Simulation summary

We ran r2SCAN+rVV10 on Mo4S3SeTe4 (P3m1, No. 156) and found that its frequency of the lowest Γ-point optical mode (negative values denote imaginary frequencies) is 16.07 cm⁻¹.
We ran DFT-r2SCAN on RbPtO6I (P312, No. 149) (+0.8% (11-20) biaxial strain) and found that its cell volume per atom is 16.8 A^3/atom.